| formula | space group | system | method | result | observed |
|---|---|---|---|---|---|
| Ba2SnPbO6 | I4/m | (100) surface, 5.9 Å film | PBE0@PBE | ionization potential 6.9 eV | - |
| α-GaN | - | - | DFT-PBE | calculated smallest direct gap 2.024 eV | band gap 3.39 eV (2H, direct) |